Computed values

compound  symmetry  system  functional  remark  result
insertion channel of the gas-phase SiF2 + AlCl3 reaction leading to Al(SiClF2)Cl2  -  -  r2SCAN-D4//ωB97X-D3(BJ)  -  enthalpy of reaction at 298 K -97.5 kJ mol⁻¹
amorphous InGaZnO4 (cooled at 3 K/ps)  -  O atom (bonded to 1 Ga and 3 Zn; 3.28 Å from the defect) at an O vacancy (charge +2; the missing O was bonded to 2 In, 1 Ga and 1 Zn; nearest metals In at 2.3 Å, Zn at 2.4 Å, In at 2.4 Å, Ga at 2.7 Å and Zn at 3.2 Å)  HSE06 on r2SCAN geometries  such values missed their lab check; a learned potential made the glass  C_Q(¹⁷O) 2.94 MHz
ion-pair production in the gas phase (e + GeH2(OH)2 → GeH2(OH)⁺ + OH⁻ + e)  -  -  B2GP-PLYP-D3(BJ)//ωB97X-D3(BJ)  not checked against measurements  thermochemical onset at 0 K 10.19 eV
gas-phase reaction WHCl5⁻ → WHCl4⁻ + Cl  -  -  ωB97M-V//ωB97X-D3(BJ)  not checked against measurements; far from the other functionals  0 K dissociation energy 2.80 eV
β-Si3N4(0001) with 6.0 OH and 6.0 NH per nm²  -  ordered monolayer of the silanetriol C12H12O3Si (O-H* + R-Si(OH)3 → O-Si(OH)2R* + H2O, R = biphenyl-4-yl), 4 molecules per nm², 2 per cell  r2SCAN+rVV10 on rev-vdW-DF2 geometries  not checked against measurements; the silanes aren't cross-linked  ΔE_rxn per molecule (vs uncoated surface + gas, negative if favourable) -0.99 eV
4H-carborundum  -  Au incorporated on the C sublattice, on the 2b site with 4 Si neighbours at a mean 1.88 Å  r2SCAN with HSE06 band edges  spin-orbit coupling matters here, and is left out; less sure for a partly filled d or f shell; an unsure finite-size correction; the host's gap may be too narrow  E(3+/2+) - E_VBM 1.19 eV; E_CBM - E(3+/2+) 1.95 eV
cubic boron monoarsenide  -  Ge incorporated on the As sublattice, charge -1, no free-carrier scattering  r2SCAN + T-matrix and Boltzmann transport  this method missed its lab check on dopants that give free carriers; the change in the bonds probably reaches beyond the atoms calculated  κph (T = 300 K, n_def = 1 × 10¹⁷ cm⁻³) 1450 W m-1 K-1; 300 K lattice thermal conductivity at a defect density of 1E18 cm-3 1440 W m-1 K-1; κ_lat(300 K) at a defect concentration of 1×10¹⁹ cm⁻³ 1350 W m-1 K-1; κL at 300 K with 1 × 10²⁰ defects/cm³ 896 W m-1 K-1; phonon heat conductivity for 1 × 10²¹ defects per cubic centimeter at 300 K 328 W m-1 K-1
bare TiN(100)  -  reaction AlMe2(OiPr) → C5H12AlO* + H* (by C-H scission, on the surface's metal atoms; AlMe2(OiPr) = isopropoxodimethylaluminium), 1.16 nm² cell  r2SCAN+rVV10  this method missed its lab check on barriers  barrier height measured from the adsorbed state 1.94 eV; transition-state energy relative to the separated reactants -0.95 eV
polar orthorhombic (Pca21) HfO2 with Gd on 6.25% of the cation sites and compensating vacancies on 1.56% of the O sites  -  (111) film at -2% biaxial strain, one quasi-random Hf30Gd2O63 cell  PBEsol  not checked against measurements  unit-cell edge length a 5.197 angstrom; unit-cell edge b 5.003 angstrom; lattice constant c 5.054 angstrom
substitutional N on the O site in amorphous In-Zn-O (In:Zn = 1:5)  -  at an O site originally bonded to Zn at 1.90 Å, Zn at 1.91 Å, Zn at 1.92 Å, In at 2.30 Å  HSE06  a learned potential made the glass; not checked against measurements, and a related check on crystals missed; a single hole may be bound too weakly; one site in one model; may include the glass's own relaxation  E_CBM - E(+/0) 0.86 eV; E_CBM - E(0/-) 0.89 eV; E(+/0) - E_VBM 1.18 eV; E(0/-) - E_VBM 1.16 eV
pristine (001) facet of m-HfO2  -  C atom (bonded to 2 H, C and S) of intact adsorbed EtSH, coverage 0.95 per nm²  r2SCAN on r2SCAN+rVV10 geometries  the surface is metastable, as it has a lower form; at best metastable, as a reacted form is lower  net Bader charge of the carbon atom in the ground state -0.04 e; Bader charge on core-ionised C, counting the hole's positive charge -1.06 e; Bader electrons gained by the adsorbate upon core-hole creation (overestimates the charge transfer) 0.18
FE BaTiO3 (tetragonal, P4mm, (001) orientation) between the Ru-terminated faces of two RuAl(001) electrodes shorted together  -  16 cation planes thick, ending in TiO2 below and BaO above, CsCl-type RuAl strained to fit the film, abrupt single-domain model, at the top electrode  r2SCAN+rVV10  this method missed its lab check; the electrode is strained by up to 5.9%; carriers spilled into the film in r2SCAN+rVV10, so barriers and fields reflect a pinned band edge, not the interface; includes any change in the interface's bonding  ΔφBn on switching P from pointing toward the electrode to pointing away from it 0.04 eV; electron barrier for polarization away from the electrode minus that for polarization toward it, with the difference scaled to a thick film 0.05 eV; effective screening length of the electrodes 0.007 angstrom
reaction [MoO2(C3H3O4)(OH)(H2O)] + C3H4O4 ⇌ [MoO2(C3H3O4)2(H2O)] + H2O in aqueous solution  -  ligand, in any protonation state: malonate  PBE0-D3(BJ)/SMD//B3LYP-D4 with 12 explicit outer waters  not checked against measurements, and ωB97M-V/SMD's mean absolute error on binding constants is 1.8 log units; a species often fell apart among outer waters  log_10 K (25 °C) -1.1
am-Ga2O3  -  O atom (of a hydroxyl; neighbours Ga at 1.84 Å (which has 4 O), Ga at 1.94 Å (3 O); H at 1.044 Å; 1.04 Å from the defect) at interstitial H (charge -1; as a hydroxyl; nearest metals Ga at 2.5 Å, Ga at 2.6 Å, Ga at 2.6 Å, Ga at 2.7 Å and Ga at 3.0 Å)  r2SCAN ΔSCF  a learned potential made the glass; metals trap two of the electrons, and in HSE06 such forms are almost never as stable as charge +1; without the cell's charged background, about 0.2 eV higher per unit of positive charge  core-electron binding energy shift ΔCEBE of O 1s from the O mean in the defect-free film 0.33 eV
(2,4-dimethylpentadienyl)(ethylcyclopentadienyl)ruthenium adsorbed on bare Mo(110)  -  coverage 0.89 per nm², intact  r2SCAN+rVV10  partly dissociated, with a bond stretched by over 18%  Bader charge on the adsorbate (net, positive for electron loss) -2.08 e; work function change upon adsorption -1.46 eV
unimolecular decomposition of the free FeBr2(CO) cation to Br + FeBr(CO)⁺  -  -  ωB97M-V//ωB97X-D3(BJ)  not checked against measurements  0 K dissociation energy 1.60 eV
Y2Si2O7 in non-crystalline form  -  reaction Y-O + H2O → Y-OH + H-O of one molecule with one Y-O bond, at one 2.32 Å bond picked for a low transition state, with the attacked Y bonded to 8 O, and the leaving O to 1 Si and 2 Y at angles of 100° and 163° to the bond  PBE0-D3(BJ) on r2SCAN+rVV10 geometries  the same calculation in r2SCAN+rVV10 missed its lab check on reaction energies; a learned potential made the glass; other bonds change too; the search is unsure in glasses with a metal; the attacked bond doesn't fully break  E(product) − E(empty glass) − E(free molecule) -1.53 eV
polar orthorhombic Hf0.25Zr0.75O2 (space group Pca2₁)  -  stress-free, one quasi-random Zr24Hf8O64 cell  HSE06  -  theoretical electronic band gap 5.7 eV
amorphous SiO2 surface bearing 4.1 OH groups per nm²  -  reaction O-H* + SiH(NMe2)3 → O-SiH(NMe2)2* + HNMe2 (SiH(NMe2)3 = tris(dimethylamino)silane) at a full inhibitor layer of (dimethylamino)trimethylsilane (bound by SiMe3(NMe2) + H* → SiC3H9* + C2H7N; 2.8 per nm²), less one molecule per cell,, 1.45 nm² cell  r2SCAN+rVV10  an unconfirmed saddle; one patch of a glass that a learned potential made; the slab has a lower form  reacting H–N bond distance at the saddle point 1.06 angstrom; reacting Si–O bond distance at the saddle point 2.34 angstrom; reacting O–H bond distance at the saddle point 1.62 angstrom; reacting Si–N bond distance at the saddle point 1.88 angstrom
O-vacancy defect near the interface of an amorphous HfO2 film on amorphous In3GaZn2O8  -  2.9 Å into the amorphous In3GaZn2O8 from interface 1  HSE06  one site in one model; shallow levels aren't counted; includes a wider rearrangement of the stack; a lower structure may be missing  stable charge state across the a-In3GaZn2O8 band gap 2 e
layered hexagonal (held flat) AlN with Zn on 12.5% of the cation sites and Zr on 12.5% of the cation sites  -  stress-free, one quasi-random Al36Zn6Zr6N48 cell  HSE06 on r2SCAN+rVV10 geometries  not checked against measurements  energy relative to the wurtzite phase 164.4 meV per formula unit
Mo3Al  Pm-3n  free-standing 0.79 nm diameter [100] nanowire, 16 atoms per repeat, as Al4Mo12  PBEsol on rescaled r2SCAN geometries  not checked against measurements  per-atom excess energy E_exc vs. bulk (0 K) 1.551 eV atom⁻¹; surface excess energy based on nominal area at 0 K 3.28 J m-2
dissociative attachment process e + TiHCl3 → H⁻ + TiCl3 in the gas phase  -  -  ωB97M-V//ωB97X-D3(BJ)  not checked against measurements  thermochemical onset at 0 K 1.25 eV
the reaction Al(CH3CH(CH2)CH3)3* + RhF6* → Al(CH3CH(CH2)CH3)3F* + RhF5* on Al/Rh-terminated RhAl(110)  -  -  harmonic transition-state theory on rev-vdW-DF2  this method missed its lab check on barriers; no saddle, as the path falls straight to the products; further bonds break past the saddle  base-10 logarithm of the per-site reverse rate constant in s⁻¹ at 300 °C and unit coverages -21.5
silicon (100) surface in the 2×1 reconstruction with one fluorine atom at each end of every dimer  -  etch step (*Ge)(*Si)(*SiF)SiF + HF(g) → (*Ge)(*SiF)SiF2 + *SiH (HF breaking the Si-Si back bond; Ge in place of one of the site's Si neighbours), 1.18 nm² cell  RPBE//r2SCAN+rVV10  r2SCAN+rVV10 missed its lab check on barriers  barrier height ΔE‡ above the adsorbed pre-reaction complex 1.53 eV; transition-state energy relative to the separated reactants 1.53 eV; reverse barrier height 1.84 eV
trigonal tellurium  -  F interstitial defect  r2SCAN+rVV10 with HSE06 band edges  an unsure finite-size correction; a lower state may be missing; spin-orbit coupling matters here, and is left out; this method missed its lab check  E(+/-) - E_VBM 0.34 eV; E_CBM - E(+/-) 0.27 eV
OH-terminated m-ZrO2(-111) (4.5 bridging OH nm⁻²)  -  O atom (in C6H18N3O3Zr; bonded to 2 O) of the adsorbed product of the step O-Zr(NMe2)3* + O3 → O-Zr(NMe2)2(NMeCH2-OOOH)* (earlier: Zr(NMe2)4 binds at O-H and loses NMe2 as HNMe2), coverage 0.75 per nm²  r2SCAN ΔSCF on r2SCAN+rVV10 geometries  its lab check passed, but had no case like this; the product may have lower forms; less sure, as electrons probably drifted into a level that the hole pulls down  O 1s core ionization energy (relative to the vacuum level of the surface with no adsorbate, calibrated using one experimental peak) 539.62 eV; oxygen 1s core-electron binding energy shift (ΔCEBE) from the same level in the substrate 4.96 eV; final-state component of the O 1s CLS (referenced to the substrate line) 0.52 eV
α-aluminum(III) oxide  R-3c  Cl incorporated on the O sublattice paired with Cl incorporated on the O sublattice, charge 0  r2SCAN  such values missed their lab check  initial-state O 1s core-level binding energy shift relative to the pristine crystal for an atom 1.9 Å from the defect center 0.14 eV; initial-state O 1s core-level binding-energy shift relative to the perfect crystal (single atom 2.3 Å from the defect center, lower value of the 2 inequivalent sites at that distance) -0.88 eV; O 1s BE shift vs. defect-free bulk in the initial-state approximation (single atom 2.3 Å from the defect centre, higher-valued of 2 environments at this distance) 0.10 eV; initial-state O 1s core-level binding energy shift relative to the pristine crystal for an atom 2.4 Å from the defect center 0.08 eV; initial-state O 1s core-level binding-energy shift relative to the perfect crystal (single atom 3.9 Å from the defect center, lower value of the 2 inequivalent sites at that distance) -0.76 eV; O 1s BE shift vs. defect-free bulk in the initial-state approximation (single atom 3.9 Å from the defect centre, higher-valued of 2 environments at this distance) -0.70 eV
bare W(110) slab  -  surface W atom (bonded to H and 10 W, and to N of the adsorbate; 0.1 Å above the adsorbate-free surface's top heavy atom) beside the adsorbed product of the step aniline → NHPh* + H* (aniline dissociates at a bond to H), coverage 0.88 per nm²  r2SCAN+rVV10  the product may have lower forms  d(W–H) 2.03 angstrom; smallest bonded W–W distance 2.71 angstrom; W-W bond length (max) 3.25 angstrom; r(W_surf–N_ads) 2.35 angstrom
gaseous SiCl(OH)3  -  name: chlorotrihydroxysilane  r2SCAN-D4//ωB97X-D3(BJ)  not checked against measurements; the ion is at best metastable  adiabatic EA with the anion optimized to a complex of weakly interacting fragments -0.07 eV; vertical detachment energy of the anion (weakly bound fragments) 3.91 eV
HCO* ⟶ CO* + H* at the Si-terminated (011) facet of RhSi (MnP structure type, lattice constants b < a < c)  -  -  rev-vdW-DF2  this method missed its lab check  intrinsic activation energy of the surface step, from the adsorbed reactant 0.78 eV
OH on the mixed aluminum/nickel-terminated NiAl (110) surface  -  -  rev-vdW-DF2  -  smallest bond length between O of the adsorbate and Al of the surface 1.95 angstrom; length of the O–H bond in the adsorbed state 0.98 angstrom